Computed values

1. LaRhTe (space group F-43m): r2SCAN+rVV10 average frequency weighted by the La partial VDOS 123 cm^-1, average frequency weighted by the Rh partial VDOS 80 cm^-1, average frequency weighted by the Te partial VDOS 115 cm^-1